First-principles data

Task: estimate the HSE06 result for the point defect Be_i in chalcopyrite-type BeSiP2.
Answer: transition level above valence band (+2/+1) 1.25 eV, transition level below conduction band (+2/+1) 0.62 eV, transition level above valence band (+1/0) 1.54 eV and transition level below conduction band (+1/0) 0.33 eV

Task: estimate the DD-RSH-CAM result for the point defect Ta_In in double perovskite TaInBa2O6 (remark: further charges may be stable).
Answer: transition level above valence band (-1/-3) 6.37 eV, transition level below conduction band (-1/-3) 0.78 eV, transition level above valence band (-3/-4) 6.75 eV and transition level below conduction band (-3/-4) 0.40 eV

Q: What does r2SCAN with HSE06 band edges give for the point defect K_Ba in double perovskite InBa2SbO6 (remark: further charges may be stable)?
A: The transition level above valence band (0/-1) is 0.57 eV and the transition level below conduction band (0/-1) is 2.04 eV.

Q: What does HSE06 give for N on S's site next to Ti on Mo's site in 2H-MoS2 in P63/mmc?
A: The transition level above valence band (-1/-2) is 0.87 eV and the transition level below conduction band (-1/-2) is 0.57 eV.

Task: estimate the HSE06 result for the point defect S_Sb in Sb4Se3S3 in Pmc21 (site 2b, x/a = 0.5, y/b = 0.21, z/c = 0.62) (remark: further charges may be stable).
Answer: transition level above valence band (+1/-1) 0.71 eV and transition level below conduction band (+1/-1) 0.79 eV

Task: estimate the HSE06 result for the point defect N_Se in Be2ZnSe3 in Cc (4a (0.13, 0.26, 0.87)).
Answer: transition level above valence band (0/-1) 0.10 eV and transition level below conduction band (0/-1) 3.43 eV

Task: estimate the r2SCAN+rVV10 with HSE06 band edges result for the point defect Mg_Al in Al2GaSb3 in Cc (4a (0.0, 0.42, 1.0)).
Answer: transition level above valence band (0/-1) 0.03 eV and transition level below conduction band (0/-1) 1.56 eV

Q: What does DD-RSH-CAM give for the point defect Va_O in AgSnO5P in C2/c (site (0.18, 0.42, 0.9), multiplicity 8, Wyckoff letter f) (remark: further charges may be stable)?
A: The transition level above valence band (+2/0) is 3.58 eV, the transition level below conduction band (+2/0) is 1.52 eV, the transition level above valence band (0/-2) is 4.63 eV and the transition level below conduction band (0/-2) is 0.47 eV.

Q: What does HSE06 give for O vacancy in KBaYSi2O7 in P21/c (site 4e at 0.18 0.7 0.76) (remark: further charges may be stable)?
A: The transition level above valence band (+2/0) is 2.81 eV and the transition level below conduction band (+2/0) is 3.68 eV.

Task: estimate the HSE06 result for the point defect C_P in Al3GaP4 in P-43m.
Answer: transition level above valence band (0/-1) 0.12 eV and transition level below conduction band (0/-1) 2.19 eV

Q: What does r2SCAN with HSE06 band edges give for the point defect Sb_i in Ca2Sb2O7 in Imma (remark: further charges may be stable)?
A: The transition level above valence band (+1/0) is 3.76 eV and the transition level below conduction band (+1/0) is 0.02 eV.

Task: estimate the HSE06 result for the As_Si–As_Si center in 4H-SiC in P63mc (remark: a level of As_Si–As_Si(0) may be missing).
Answer: transition level above valence band (+2/0) 3.00 eV and transition level below conduction band (+2/0) 0.14 eV

Q: What does r2SCAN with HSE06 band edges give for the point defect Ta_W in W2Li2O7 in P-1 (Wyckoff position 2i (0.19, 0.95, 0.84)) (remark: further charges may be stable)?
A: The transition level above valence band (+2/+1) is 0.72 eV, the transition level below conduction band (+2/+1) is 4.39 eV, the transition level above valence band (+1/-1) is 1.34 eV and the transition level below conduction band (+1/-1) is 3.77 eV.

Q: What does PBE0 give for the C_O–Si_Zr center in monoclinic ZrO2 in P21/c (remark: the host may rearrange around C_O–Si_Zr(+6); C_O–Si_Zr(+6) may not be converged)?
A: The transition level above valence band (+6/+4) is 2.36 eV.

Task: estimate the DD-RSH-CAM result for Li on Zn's site in BeZnSi2As4 in I-4.
Answer: transition level above valence band (0/-1) 0.05 eV and transition level below conduction band (0/-1) 1.71 eV

Q: What does HSE06 give for the Be_C–C_i center in cubic diamond (C) (remark: Be_C–C_i(0) has rearranged away from the named sites)?
A: The transition level above valence band (0/-2) is 4.35 eV and the transition level below conduction band (0/-2) is 0.95 eV.

Task: estimate the r2SCAN with HSE06 band edges result for the point defect N_O in double perovskite UMgSr2O6 (Wyckoff position 4e at (0.18, 0.21, 0.46)) (remark: further charges may be stable).
Answer: transition level above valence band (+3/+2) 0.40 eV, transition level below conduction band (+3/+2) 3.64 eV, transition level above valence band (+2/0) 1.35 eV, transition level below conduction band (+2/0) 2.69 eV, transition level above valence band (0/-1) 1.92 eV and transition level below conduction band (0/-1) 2.11 eV

Task: estimate the DD-RSH-CAM result for the point defect Va_Sb in double perovskite DyBa2SbO6 (remark: 4f levels left out).
Answer: transition level above valence band (+3/+2) 2.38 eV, transition level below conduction band (+3/+2) 4.69 eV, transition level above valence band (-1/-4) 3.26 eV, transition level below conduction band (-1/-4) 3.81 eV, transition level above valence band (-4/-5) 3.32 eV and transition level below conduction band (-4/-5) 3.75 eV

Q: What does r2SCAN with HSE06 band edges give for the point defect Va_O in Er2Ge2O7 in P41212 (site 8b, x/a = 0.03, y/b = 0.08, z/c = 0.87) (remark: further charges may be stable; 4f levels left out)?
A: The transition level above valence band (+2/0) is 2.76 eV and the transition level below conduction band (+2/0) is 3.01 eV.

Task: estimate the r2SCAN with HSE06 band edges result for the point defect N_Si in γ-Si3N4 (8a (0.12, 0.12, 0.12)) (remark: further charges may be stable).
Answer: transition level above valence band (-2/-3) 4.67 eV and transition level below conduction band (-2/-3) 0.08 eV

Q: What does r2SCAN with HSE06 band edges give for the point defect Sr_Cu in Cu2SrGeS4 in P3221 (remark: further charges may be stable)?
A: The transition level above valence band (+1/-1) is 1.80 eV and the transition level below conduction band (+1/-1) is 0.59 eV.

Q: What does r2SCAN with HSE06 band edges give for the point defect Cr_Y in NaYPO4F in C2/m (remark: further charges may be stable)?
A: The transition level above valence band (-2/-3) is 6.85 eV and the transition level below conduction band (-2/-3) is 0.67 eV.

Task: estimate the HSE06 result for Si on S's site in Cu2SiS3 in Cmc21 (site 4a at 0 0.34 0.84) (remark: further charges may be stable).
Answer: transition level above valence band (0/-1) 0.82 eV, transition level below conduction band (0/-1) 1.64 eV, transition level above valence band (-1/-2) 1.85 eV and transition level below conduction band (-1/-2) 0.61 eV

Q: What does HSE06 give for the point defect C_As in InLiK2As2 in Cmce (Wyckoff position 8e at (0.25, 0.4, 0.25))?
A: The transition level above valence band (+1/0) is 0.17 eV, the transition level below conduction band (+1/0) is 1.24 eV, the transition level above valence band (0/-1) is 0.76 eV and the transition level below conduction band (0/-1) is 0.66 eV.

Task: estimate the r2SCAN+rVV10 with HSE06 band edges result for the point defect H_i in SnBa3P3 in P21/c.
Answer: transition level above valence band (+1/-1) 0.61 eV and transition level below conduction band (+1/-1) 0.77 eV

Task: estimate the HSE06 result for Si on As's site in MgAs2 in I4122.
Answer: transition level above valence band (+1/0) 0.53 eV, transition level below conduction band (+1/0) 0.96 eV, transition level above valence band (0/-1) 0.63 eV and transition level below conduction band (0/-1) 0.85 eV

Task: estimate the HSE06 result for the point defect N_Se in wurtzite CdSe.
Answer: transition level above valence band (0/-1) 0.44 eV and transition level below conduction band (0/-1) 1.15 eV

Q: What does r²SCAN give for the N_O–F_i center in ZnGaInO4 in P2/m (chemically ordered alloy) (remark: N_O–F_i(+1) can rearrange into a lower defect; the host may rearrange around N_O–F_i(+1); N_O–F_i(0) can rearrange into a lower defect; the host may rearrange around N_O–F_i(0); N_O–F_i can rearrange into a lower defect)?
A: The transition level above valence band (+1/0) is 0.92 eV.

Q: What does r2SCAN with HSE06 band edges give for a Ge antisite on the Dy site in Dy₃AgGeS₇ in #173 (remark: further charges may be stable; 4f levels left out)?
A: The transition level above valence band (0/-1) is 0.69 eV and the transition level below conduction band (0/-1) is 2.23 eV.

Task: estimate the r2SCAN+rVV10 with HSE06 band edges result for the point defect Va_S in DyCsS4 in P4/nbm (remark: 4f levels left out).
Answer: transition level above valence band (0/-1) 1.54 eV, transition level below conduction band (0/-1) 0.45 eV, transition level above valence band (-1/-2) 1.58 eV and transition level below conduction band (-1/-2) 0.42 eV

Task: estimate the HSE06 result for the point defect In_Cd in CdRb2CsH5 in I4/mcm (remark: further charges may be stable).
Answer: transition level above valence band (+1/-1) 2.85 eV and transition level below conduction band (+1/-1) 0.93 eV

Q: What does HSE06 give for the point defect H_i in Mg2TeSe in I-42d?
A: The transition level above valence band (+1/-1) is 1.58 eV and the transition level below conduction band (+1/-1) is 1.69 eV.